on Ru(101̄1), the step SiH₂OC(CH₃)(CHC(CH₃)(O))(a) → acac(a) + SiH₂(a), acac: acetylacetonate / harmonic transition-state theory on RPBE//rev-vdW-DF2 (remark: the barrier may be too low, as DFT didn't follow the whole path) / log10 of the forward rate coefficient in s⁻¹ at 200 °C 12.5 / log10 of the forward rate coefficient in s⁻¹ at 300 °C 12.6 / log10 of the forward rate coefficient in s⁻¹ at 400 °C 12.7